- Ti5Mn3 [P4/mmm]: PET-OMat-S (machine-learned potential) min. optical phonon freq. at Γ (imag. as negative) 50.17 cm⁻¹